First-principles data

[r2SCAN+rVV10 with PBEsol's Born charges and ε∞] TiO2 in the rutile structure, (101) film at +3% biaxial strain, space group P1, the ideal rutile cell's axes, single domain at 0 K and fixed strain (remark: this method missed its lab check; undoped rutile TiO2 comes out much too soft): smallest eigenvalue of the static dielectric tensor = 108, principal static dielectric constant ε2 (ε1 ≤ ε2 ≤ ε3) = 141, largest principal static dielectric constant = 335